First-principles data

Zr-doped polar orthorhombic (Pca2_1) HfO₂ with Zr on 25% of cation sites, the dopants filling adjacent cation planes normal to the polar phase's c axis in turn (relaxed lattice, Hf₂₄Zr₈O₆₄ simulation cell) was studied in LDA (remark: not checked against measurements), where its mean optical permittivity equals 5.25.

polar orthorhombic (Pca21) ZrO2 with Y on 12.5% of the cation sites and compensating vacancies on 3.12% of the O sites, with the dopants filling adjacent cation planes in turn, normal to the polar phase's c axis (stress-free, Zr28Y4O62 cell) was studied in PBEsol (remark: the polar phase is strongly distorted), where its mean optical permittivity equals 5.32.

Within r2SCAN+rVV10, polar o-Hf₀.₇₅Zr₀.₂₅O₂ with 12.5% of the cations replaced by La and 3.12% of the O sites left vacant as compensation (σ = 0, single SQS configuration, Hf₂₁Zr₇La₄O₆₂) (remark: not checked against measurements) is found to have a mean optical permittivity of 4.73.

Within PBEsol, (Al,Ga):ZrO₂, tetragonal P42/nmc, 3.12% Al plus 3.12% Ga cation-site substitution with compensating vacancies on 1.56% of O sites (σ = 0, single SQS configuration, Zr₃₀AlGaO₆₃) (remark: not checked against measurements) is found to have a mean optical permittivity of 5.46.

tellurium-doped HfO₂ in the polar Pca2_1 phase, Te on 12.5% of cation sites (σ = 0, single SQS configuration, Hf₂₈Te₄O₆₄) was studied in r2SCAN (remark: not checked against measurements), where its mean optical permittivity equals 4.97.

La-Ta co-doped m-Hf₀.₅Zr₀.₅O₂ (P21/c), 6.25 cat% La and 6.25 cat% Ta (σ = 0, single SQS configuration, Hf₁₄Zr₁₄La₂Ta₂O₆₄) was studied in LDA (remark: not checked against measurements), where its mean optical permittivity equals 5.20.

Within r2SCAN+rVV10, ZrO₂ in the monoclinic P21/c phase, Al substituting on 12.5% of cation sites and F on 6.25% of anion sites (σ = 0, single SQS configuration, Zr₂₈Al₄O₆₀F₄) (remark: not checked against measurements) is found to have a mean optical permittivity of 4.56.

La-doped, O-deficient tetragonal ZrO₂ (P42/nmc) with La on 18.8% of cation sites and compensating vacancies on 4.69% of O sites (σ = 0, single SQS configuration, Zr₂₆La₆O₆₁) was studied in HSE06 (remark: not checked against measurements; the tetragonal cell is distorted, and is tetragonal only on average; nearer to cubic than to tetragonal), where its mean optical permittivity equals 4.55.

the tetragonal polymorph of ZrO₂ (P42/nmc) with tellurium replacing 3.12% of the host cations (σ = 0, single SQS configuration, Zr₃₁TeO₆₄) was studied in HSE06 (remark: not checked against measurements), where its mean optical permittivity equals 4.79.

Pca21-phase HfO₂ doped with 6.25% La and 6.25% Al (cation-site basis) and containing 3.12% compensating O vacancies (O-site basis) (σ = 0, single SQS configuration, Hf₂₈La₂Al₂O₆₂) was studied in PBEsol (remark: not checked against measurements; the polar phase is strongly distorted), where its mean optical permittivity equals 4.98.

Within HSE06, (Sc, Nb)-codoped t-ZrO₂ (P42/nmc) with dopants on 12.5% and 12.5% of cation sites, respectively (σ = 0, single SQS configuration, Zr₂₄Sc₄Nb₄O₆₄) (remark: not checked against measurements) is found to have a mean optical permittivity of 4.76.

Within LDA, tetragonal (P42/nmc) HfO2 with Lu on 6.25% of the cation sites and compensating vacancies on 1.56% of the O sites (stress-free, one quasi-random Hf30Lu2O63 cell) (remark: not checked against measurements) is found to have a mean optical permittivity of 5.17.

tetragonal (P42/nmc) HfO2 with Y on 6.25% of the cation sites, compensating vacancies on 1.56% of the O sites and uncompensated vacancies on 3.12% of the O sites (stress-free, one quasi-random Hf30Y2O61 cell) was studied in PBEsol (remark: not checked against measurements; the cell is held, and may deform if free), where its mean optical permittivity equals 5.51.

Bi-doped, O-deficient tetragonal ZrO₂ (P42/nmc) with Bi on 12.5% of cation sites and compensating vacancies on 3.12% of O sites (σ = 0, single SQS configuration, Zr₂₈Bi₄O₆₂) was studied in HSE06 (remark: not checked against measurements; the tetragonal cell is distorted, and is tetragonal only on average), where its mean optical permittivity equals 4.89.

the tetragonal P42/nmc phase of Hf₀.₂₅Zr₀.₇₅O₂ with 4.69% of the O sublattice left vacant without charge compensation (σ = 0, single SQS configuration, Zr₂₄Hf₈O₆₁) was studied in r2SCAN (remark: not checked against measurements), where its mean optical permittivity equals 5.74.

cation–anion co-doped tetragonal Hf₀.₅Zr₀.₅O₂ (P42/nmc) with La on 3.12% of cation sites and F on 1.56% of anion sites (σ = 0, single SQS configuration, Zr₁₆Hf₁₅LaO₆₃F) was studied in PBEsol (remark: not checked against measurements), where its mean optical permittivity equals 5.33.

Within r2SCAN+rVV10, Sr-doped, O-deficient tetragonal ZrO₂ (P42/nmc) with Sr on 3.12% of cation sites and compensating vacancies on 1.56% of O sites (in-plane lattice fixed to the polar phase's (001) plane at -3% biaxial strain, most stable orientation of this phase, one Zr₃₁SrO₆₃ special quasirandom structure) (remark: not checked against measurements) is found to have a mean optical permittivity of 5.04.

Within r2SCAN, Pca21-phase ZrO₂ doped with 6.25% Al and 6.25% Ga (cation-site basis) and containing 3.12% compensating O vacancies (O-site basis) (σ = 0, single SQS configuration, Zr₂₈Al₂Ga₂O₆₂) (remark: not checked against measurements; the polar phase is strongly distorted) is found to have a mean optical permittivity of 4.79.

monoclinic (P21/c) Hf0.5Zr0.5O2 with Al on 6.25% of the cation sites, Y on 6.25% of the cation sites and compensating vacancies on 3.12% of the O sites (stress-free, one quasi-random Hf14Zr14Al2Y2O62 cell) was studied in LDA (remark: not checked against measurements), where its mean optical permittivity equals 4.92.

polar orthorhombic (Pca21) HfO2 with Sn on 3.12% of the cation sites (stress-free, one quasi-random Hf31SnO64 cell) was studied in r2SCAN+rVV10 (remark: not checked against measurements), where its mean optical permittivity equals 4.73.

Within r2SCAN+rVV10, (Y,Ge):ZrO₂, tetragonal P42/nmc, 12.5% Y plus 6.25% Ge cation-site substitution with compensating vacancies on 3.12% of O sites (σ = 0, single SQS configuration, Zr₂₆Y₄Ge₂O₆₂) (remark: not checked against measurements) is found to have a mean optical permittivity of 4.87.

Within HSE06, vacancy-compensated Er-doped ZrO₂ (monoclinic, P21/c) with 12.5% Er on cation sites and 3.12% vacancies on O sites (σ = 0, single SQS configuration, Zr₂₈Er₄O₆₂) (remark: not checked against measurements) is found to have a mean optical permittivity of 4.37.

Within HSE06, tetragonal (P42/nmc) HfO2 with Si on 12.5% of the cation sites, with the dopants filling adjacent cation planes in turn, normal to the polar phase's c axis (stress-free, Hf28Si4O64 cell) (remark: not checked against measurements; the tetragonal cell is distorted, and is tetragonal only on average) is found to have a mean optical permittivity of 4.27.

Within HSE06, (Ba, W)-codoped t-ZrO₂ (P42/nmc) with dopants on 6.25% and 6.25% of cation sites, respectively (σ = 0, single SQS configuration, Zr₂₈Ba₂W₂O₆₄) (remark: not checked against measurements; the tetragonal cell is distorted, and is tetragonal only on average) is found to have a mean optical permittivity of 4.69.